Calculated properties

- perovskite Ti3AlC, +2.4% biaxial strain in the (001) plane: r²SCAN density of states N(E) averaged over approximately EF ± 0.2 eV 0.640 states/eV per atom, energy relative to the unstrained structure 18.65 meV per atom, average in-plane stress (tensile positive) 8.026 GPa
- Ta2ZrWC2 (P3m1), on the lattice of Ta2NbWC2: GGA-PBEsol density of states N(E) averaged over approximately EF ± 0.2 eV 0.328 states/eV per atom, free-carrier plasma energy averaged over all directions 2.466 eV, intraband plasma frequency ωp (E ∥ ab) 2.636 eV, Drude plasma frequency for light polarized along c 2.085 eV, (ρλ)_avg over directions 26.23 10⁻¹⁶ Ω m², resistivity–mean free path product in the basal plane 23.08 10⁻¹⁶ Ω m²
- MnP-type PtGe (Pnma): r²SCAN density of states N(E) averaged over approximately EF ± 0.2 eV 0.234 states/eV per atom
- orthorhombic MnB4 (Pnnm): WC density of states N(E) averaged over approximately EF ± 0.2 eV 0.173 states/eV per atom, spin polarisation near the Fermi level -17.23 %, maximum atom-resolved spin moment 0.556 Bohr magnetons
- hexagonal Ta3V2CN4 (P-6m2): GGA-PBEsol density of states N(E) averaged over approximately EF ± 0.2 eV 0.409 states/eV per atom, G_VRH 229.0 GPa, VRH Young's modulus 561.2 GPa, elastic constant C11 626.5 GPa, elastic constant C12 200.9 GPa, elastic constant C13 146.3 GPa
- tetragonal TaMo7 (P4/mmm): r²SCAN (remark: doubtful) density of states N(E) averaged over approximately EF ± 0.2 eV 0.473 states/eV per atom
- rhombohedral GaAlNAs (R3m), +1.2% shear strain between [0001] and [11-20]: AM05 density of states N(E) averaged over approximately EF ± 0.2 eV 0.159 states/eV per atom, Fermi velocity averaged over the Fermi surface 5.162 10⁵ m/s
- trigonal CaZn5As4 (P-3m1): LDA density of states N(E) averaged over approximately EF ± 0.2 eV 0.152 states/eV per atom